Calculated properties

Mg$_{3}$YZn [P2$_{1}$/m, monoclinic] by r2SCAN meta-GGA → NN Mg–Zn separation 2.74 Å, NN Y–Zn separation 3.01 Å